DFT results

cubic copper (Cu) (No. 225), F_Cu–S_Cu defect pair, 108-site supercell, pair separation 3.74 Å, lattice-site separation 4.37 Å, 2 common host neighbors / DFT (r2SCAN) / relaxation volume difference ΔΩ_rel (pair minus sum of isolated defects): 0.8 Å^3 / maximum host-atom displacement: 0.11 Å / net Bader charge of fluorine: -0.75 e / minimum F-Cu distance: 2.17 Å / displacement of F from the ideal lattice site: 0.54 Å / net Bader charge of sulfur: -0.75 e